According to MACE-MPA-0 (machine-learned potential), tetragonal YMn2Co2 (No. 139) ((110)-plane biaxial strain: -1%) has a strain energy of 1.629 meV atom⁻¹ and an average in-plane stress (σxx + σyy)/2 (tensile > 0) of -1.669 GPa.